First-principles data

| Crystal | Symmetry | Theory | Predicted lowest 4f → 5d excitation energy of Eu²⁺ [eV] |
|---|---|---|---|
| Rb4Ca3F10 | I4/mmm | r2SCAN+U ΔSCF, scaled to measurement | 2.98 |